DFT results

LaTiO2N (space group I212121) (gap: HSE06, wavelength: 589, thickness: 500) was studied in r2SCAN with independent particles and HSE06's gap, where its difference in optical absorption threshold between polarizations equals 0.62 eV, its optical absorption coefficient α at 589 nm equals 0.00 per μm, its photovoltaic efficiency limit for an absorber thickness of 500 nm equals 15.9 % and its IPA optical dielectric constant equals 7.06.